* bare Ta(110), surface Ta atom (bonded to 10 Ta, and to Cl of the adsorbate; 0.1 Å above the adsorbate-free surface's top heavy atom; one of 3 alike) beside the adsorbed product of the step SiH2Cl2 → SiH2Cl* + Cl*, coverage 0.81 per nm²: RPBE ΔSCF on r2SCAN+rVV10 geometries (remark: its lab check passed, but had no case like this; the product may have lower forms) Ta 4f7/2 BE (vs. EF, one-point calibration to experiment) 22.09 eV, Ta 4f7/2 BE shift from the substrate signal 0.52 eV
* hydroxylated hexagonal La2O3(0001), with 10.0 OH per nm², O atom (in C7H12NOZr; bonded to H and Zr; accepting 2 H bonds from O) of the adsorbed product of the step O-Zr(C5H5)(NMe2)2* + H2O → O-Zr(C5H5)(NMe2)(OH)* + HNMe2 (earlier: ZrCp(NMe2)3 binds at O-H and loses NMe2 as HNMe2), coverage 0.83 per nm²: HSE06 ΔSCF on r2SCAN+rVV10 geometries (remark: not checked against measurements; one of several forms of this termination; the surface is metastable, as it has a lower form; the product may have lower forms; a little less sure, as it converged slowly) O 1s binding energy shift relative to O bonded to 2 H in gas-phase H2O -5.40 eV
* 4H-SiC, Be-Ti pair (Be_Si–Ti_Si), 4H polytype, charge 0, spin 1, on the hexagonal site of Si and the quasi-cubic site of Si, about Cs symmetry, nucleus: Si with 4 C at 1.86 to 1.90 Å, 1.86 Å from the atom with the most spin, mean of 2 alike: HSE06 spin density integrated over the atom's Voronoi cell -0.001 electrons, s-orbital spin population in the atom's PAW sphere -0.003 electrons, p contribution to the site's PAW-sphere spin magnetisation -0.006 electrons, integrated d spin density inside the atomic PAW sphere 0.007 electrons
* low quartz (SiO2), Hf-O pair (Hf_Si–O_i), lowest-energy configuration for each charge state: r²SCAN (remark: depends on the cell's size; not checked against measurements) pressure coefficient of ε(-1/-2) − EV 85 meV/GPa, shift per unit pressure of the (-1/-2) trap depth measured from the conduction band edge, EC − ET 8 meV/GPa